compound	symmetry	case	method	remark	ΔE_sub [eV]
ordered CuIn0.25Ga0.75O2	P2/m	Ga-site Sn (site 1 of 3), 1 in 6	PET-OMAD-S+D3(BJ) (machine-learned potential)	-	1.54
pentlandite Co9S8	-	Co-site Ni (6-fold site), 1 in 18	r2SCAN meta-GGA	-	0.24
ZrTa5C6	P-3m1	C-site N (site 1 of 3), 1 in 24	PET-OMAD-S (machine-learned potential)	-	-1.14
ordered Ga0.75Al0.25N	P3m1	N-site S (site 3 of 4), 1 in 16	DFT (PBEsol)	doubtful: it includes the strain energy of another functional's geometry	2.62
ordered Ni2Ge0.25Si0.75	Pm	Ni-site Ti (site 5 of 8), 1 in 16	r2SCAN+rVV10	doubtful: it includes the strain energy of another functional's geometry	0.47
CdMgS2	P3m1	Ag substituting for Cd, 1 in 9	SevenNet-l3i5 (machine-learned potential)	-	1.40
TiMoAg2Al4	P4/mmm	W substituting for Mo, 1 in 4	MACE-MPA-0 (machine-learned potential)	-	0.92
ScGe2SbTe5	P3m1	Sb-site Pb, 1 in 4	r2SCAN+rVV10	doubtful: it includes the strain energy of another functional's geometry	-0.58